PBE0 run on AlGa3P4 in P-43m, same cell size and shape as AlIn3P4 finished: calculated band gap = 2.4 eV
DFT (PBEsol) run on SnGe5Si2 in P3m1, -0.5% [0001] uniaxial strain finished: DOS within ~0.2 eV of EF = 0.095 states/eV per atom